Calculated properties

non-crystalline InGaZnO4, O atom (bonded to 1 In, 2 Ga and 1 Zn; 3.46 Å from the defect) at interstitial H (charge +1; as a hydroxyl; nearest metals Ga at 2.6 Å, In at 2.6 Å, Zn at 2.6 Å, Zn at 2.9 Å and Ga at 3.2 Å)
functional: HSE06 on r2SCAN geometries
remark: such values missed their lab check; a learned potential made the glass; includes a lasting rearrangement of the glass; the sign means little, as η is near 1
quadrupole coupling C_Q of ¹⁷O: -3.20 MHz